First-principles data

Y2Bi2O (C2/m) | r2SCAN, from the optical spectrum | Drude plasma energy ħω_p: 2.45 eV
ErNiSn (Pnma) | r2SCAN, from the optical spectrum | Drude plasma energy ħω_p: 3.66 eV
Sr2NiIr2 (Immm) | r2SCAN, from the optical spectrum | Drude plasma energy ħω_p: 5.21 eV
NbVC2 (R-3m) | r2SCAN, from the optical spectrum | Drude plasma energy ħω_p: 5.41 eV
Au4InSb3 (Cmmm) | r2SCAN+rVV10, from the optical spectrum | Drude plasma energy ħω_p: 7.95 eV
Hf3P (P4_2/n) | r2SCAN, from the optical spectrum | Drude plasma energy ħω_p: 1.73 eV
Sc2Te (Pnma) | r2SCAN, from the optical spectrum | Drude plasma energy ħω_p: 1.50 eV
Sc5Rh4Si6 (Immm) | r2SCAN+rVV10, from the optical spectrum | Drude plasma energy ħω_p: 2.66 eV
ZrAuGa (P-6m2) | r2SCAN, from the optical spectrum | Drude plasma energy ħω_p: 2.28 eV
Pt2InGa (Pmmn), wavelength: 1200, thickness: 10 | r2SCAN, from the optical spectrum | Drude plasma energy ħω_p: 6.30 eV
Ni7ZnAs2 (I4/mmm) | r2SCAN, from the optical spectrum | Drude plasma energy ħω_p: 4.05 eV
Mg5In2 (Ibam) | r2SCAN, from the optical spectrum | Drude plasma energy ħω_p: 5.26 eV